DFT results

Calculations on a potassium dopant on a gallium site (K_Ga) in beta-gallium oxide (on the Ga site with 4 O neighbours at a mean 1.84 Å, net spin 4 μB at charge +2 and 3 μB at charge +1, in a metastable form at charge +1) with HSE06 (remark: the same atoms are lower as another defect; the spin is unsure; from an extrapolated curve; such values missed their lab check) yield an E_rel (q = +2, from the q = +1 geometry) of 1.06 eV and a Huang–Rhys factor for lattice relaxation after the charge-state change +1 → +2, evaluated in charge state +2 of 28.
Calculations on Au on Si's site next to interstitial C in diamond cubic Si in Fd-3m (net spin 1 μB at charge 0 and 0 μB at charge -1) with HSE06 (remark: the spin is unsure; the same atoms are lower as another defect; may be a broken-symmetry spin state; such values missed their lab check) yield an E_rel (q = 0, from the q = -1 geometry) of 0.09 eV, a Huang–Rhys factor for lattice relaxation after the charge-state change -1 → 0, evaluated in charge state 0 of 4.3, an effective vibrational quantum ħΩ at charge 0 along the generalized coordinate Q between charge states 0 and -1 of 21 meV, an E_rel (q = -1, from the q = 0 geometry) of 0.10 eV, a Huang–Rhys factor for lattice relaxation after the charge-state change 0 → -1, evaluated in charge state -1 of 4.4 and an effective vibrational quantum ħΩ at charge -1 along the generalized coordinate Q between charge states 0 and -1 of 22 meV.
With DD-r2SCAN, we obtain for a nitrogen interstitial (N_i) in monoclinic zirconia (net spin 0 μB at charge +5 and 1 μB at charge +4, in a metastable form at charge +5) (remark: a lower electronic state was found; one charge is never the lowest (negative U); an unsure charge correction; such values missed their lab check) an E_rel (q = +5, from the q = +4 geometry) of 1.66 eV, a Huang–Rhys factor for lattice relaxation after the charge-state change +4 → +5, evaluated in charge state +5 of 31, an effective vibrational quantum ħΩ at charge +5 along the generalized coordinate Q between charge states +5 and +4 of 49 meV, an E_rel (q = +4, from the q = +5 geometry) of 1.61 eV, a Huang–Rhys factor for lattice relaxation after the charge-state change +5 → +4, evaluated in charge state +4 of 30 and an effective vibrational quantum ħΩ at charge +4 along the generalized coordinate Q between charge states +5 and +4 of 50 meV.
With HSE06, we obtain for F on O's site next to a vacancy of O in alpha-quartz SiO2 in P3221 (net spin 0 μB at charge +3 and 1 μB at charge +2, in a metastable form at charge +2) (remark: one charge is never the lowest (negative U); the pair isn't bound at some charges; an unsure charge correction; such values missed their lab check) an E_rel (q = +3, from the q = +2 geometry) of 2.27 eV.
Calculations on F on O's site in HfZrO4 in Pc (on the O site with 1 Hf + 2 Zr neighbours at a mean 2.11 Å, net spin 1 μB at charge 0 and 0 μB at charge -1) with r²SCAN (remark: one charge would lose its carrier to a band; from an extrapolated curve; such values missed their lab check) yield an E_rel (q = -1, from the q = 0 geometry) of 1.05 eV and a Huang–Rhys factor for lattice relaxation after the charge-state change 0 → -1, evaluated in charge state -1 of 36.
With DD-r2SCAN, we obtain for Fe on Si's site in 3C-SiC in F-43m (net spin 3 μB at charge +1 and 4 μB at charge 0) (remark: such values missed their lab check) an E_rel (q = +1, from the q = 0 geometry) of 0.27 eV, a Huang–Rhys factor for lattice relaxation after the charge-state change 0 → +1, evaluated in charge state +1 of 4.1, an effective vibrational quantum ħΩ at charge +1 along the generalized coordinate Q between charge states +1 and 0 of 56 meV, an E_rel (q = 0, from the q = +1 geometry) of 0.31 eV, a Huang–Rhys factor for lattice relaxation after the charge-state change +1 → 0, evaluated in charge state 0 of 4.3 and an effective vibrational quantum ħΩ at charge 0 along the generalized coordinate Q between charge states +1 and 0 of 62 meV.
With DD-r2SCAN, we obtain for W on Al's site in wurtzite AlN in P63mc (net spin 2 μB at charge +1 and 3 μB at charge 0) (remark: the spin is unsure; such values missed their lab check) an E_rel (q = +1, from the q = 0 geometry) of 1.20 eV, a Huang–Rhys factor for lattice relaxation after the charge-state change 0 → +1, evaluated in charge state +1 of 41, an effective vibrational quantum ħΩ at charge +1 along the generalized coordinate Q between charge states +1 and 0 of 26 meV, an E_rel (q = 0, from the q = +1 geometry) of 0.86 eV, a Huang–Rhys factor for lattice relaxation after the charge-state change +1 → 0, evaluated in charge state 0 of 31 and an effective vibrational quantum ħΩ at charge 0 along the generalized coordinate Q between charge states +1 and 0 of 23 meV.
Calculations on Cu on Ti's site in rutile TiO2 in P42/mnm (net spin 3 μB at charge 0 and 2 μB at charge -1) with HSE06 (remark: the same atoms are lower as another defect; depends on the cell's size; from an extrapolated curve; such values missed their lab check) yield an E_rel (q = 0, from the q = -1 geometry) of 1.17 eV and a Huang–Rhys factor for lattice relaxation after the charge-state change -1 → 0, evaluated in charge state 0 of 34.
Calculations on an indium monovacancy paired with a gallium dopant on an indium site (V_In–Ga_In) in c-indium oxide (on the In site with 6 O neighbours at a mean 2.19 Å and the In site with 6 O neighbours at a mean 2.19 Å, net spin 0 μB at charge -1 and 1 μB at charge -2, in a metastable form at charge -1) with HISS (remark: a lower electronic state was found; one charge is never the lowest (negative U); such values missed their lab check) yield an E_rel (q = -1, from the q = -2 geometry) of 3.69 eV.
With r²SCAN, we obtain for a lutetium dopant on a hafnium site paired with an indium dopant on a hafnium site (Lu_Hf–In_Hf) in monoclinic hafnium oxide in P21/c (net spin 0 μB at charge 0 and 1 μB at charge -1) (remark: one charge is never the lowest (negative U); from an extrapolated curve; such values missed their lab check) an E_rel (q = 0, from the q = -1 geometry) of 2.79 eV.
With HISS, we obtain for interstitial H in wurtzite BeO in P63mc (net spin 0 μB at charge +1 and 1 μB at charge 0, in a metastable form at charge +1) (remark: one charge is never the lowest (negative U); such values missed their lab check) an E_rel (q = +1, from the q = 0 geometry) of 4.38 eV and an E_rel (q = 0, from the q = +1 geometry) of 4.29 eV.
Calculations on Ni on Ga's site in zinc-blende GaSb in F-43m (net spin 2 μB at charge -1 and 1 μB at charge -2) with r²SCAN (remark: one charge would lose its carrier to a band; such values missed their lab check) yield an E_rel (q = -1, from the q = -2 geometry) of 0.09 eV, a Huang–Rhys factor for lattice relaxation after the charge-state change -2 → -1, evaluated in charge state -1 of 8.6, an effective vibrational quantum ħΩ at charge -1 along the generalized coordinate Q between charge states -1 and -2 of 10 meV, an E_rel (q = -2, from the q = -1 geometry) of 0.09 eV, a Huang–Rhys factor for lattice relaxation after the charge-state change -1 → -2, evaluated in charge state -2 of 8.7 and an effective vibrational quantum ħΩ at charge -2 along the generalized coordinate Q between charge states -1 and -2 of 10 meV.